r2SCAN meta-GGA predicts that CdMnTe$_2$ (space group Cm) has a hole effective mass (harmonic mean over directions) of 0.353 m_0 and a maximum spin magnetic moment on a single atom of 4.382 Bohr magnetons.
optPBE-vdW gives Nb$_3$V$_5$Pd (space group Imm2) a N(E) within ~0.2 eV of E$_F$ of 1.048 states/eV per atom.
r2SCAN meta-GGA predicts that Na4GaI5 (space group C2/m) has a hole effective mass (harmonic mean over directions) of 1.092 m_0.
WC predicts that Pb$_2$SO (space group Pmma) has an average volume per atom of 21.5 Å^3/atom.
HSE06 hybrid DFT predicts that IrSbP (space group P21/c) (+1.6% biaxial strain in the (001) plane, other dimensions held) has a calculated direct band gap of 1.439 eV, a total energy per atom referenced to zero strain of 12.40 meV atom⁻¹ and an average of the two in-plane principal stresses (tension taken as positive) of 6.610 GPa.
SevenNet-l3i5 (machine-learned potential) gives Hg$_2$Cd$_2$S$_3$Te (space group Cm) a K$_0$ of 46 GPa.
GGA-PBEsol predicts that BaSrBi$_4$O$_{12}$ (space group C2/m) (+1.6% biaxial strain in the (001) plane) has a calculated bandgap energy of 1.30 eV.
RPA@r²SCAN predicts that tungsten carbide (space group P4/nmm) has an enthalpy of formation of 0.22 eV/atom. As measured, WC (P-6m2) has a formation enthalpy of -37.7 kJ/mol (298 K).
DFT-LDA predicts that InAlS2 (space group I-42d) (remark: doubtful: it includes the strain energy of another functional's geometry) has a total energy with respect to the I4/mcm structure of 131.8 meV atom⁻¹.
r2SCAN meta-GGA predicts that Nb$_8$Mo$_6$FeNi (space group Fmmm) has an a of 6.418 Å, a b of 8.984 Å, a c-axis lattice parameter of 17.90 Å, a D$_{calc}$ of 9.226 g/cm³, an average nearest-neighbour interatomic distance of 2.713 Å and a minimum first-shell distance around Ni of 2.721 Å.
r2SCAN meta-GGA gives InYPo2 (space group R-3m) an average volume per atom of 36.2 Å^3/atom.
r2SCAN meta-GGA predicts that Ru$_2$B$_3$ (space group P6$_3$/mmc) (-1% biaxial strain in the (11-20) plane) has an a of 2.894 Å, a c-axis lattice parameter of 12.65 Å, a D$_{calc}$ of 8.420 g/cm³, an average nearest-neighbour interatomic distance of 2.039 Å, a minimum first-shell distance around Ru of 2.163 Å and a longest Ru–X distance (X = first-shell neighbor) of 2.182 Å. In the lab, unstrained Ru2B3 (hexagonal, P63/mmc) shows a = 2.905, c = 12.81 Å and a density of 8.32 g/cm³ (theoretical density).